Simulation summary

crystal, symmetry, method, remark, magnetic moment per atom [μB/atom]
Eu₃In₂P₄, Pnnm, PBEsol, -, 2.3
tetragonal CeC₂, I4/mmm, BLYP, in its own antiferromagnetic order, 0.0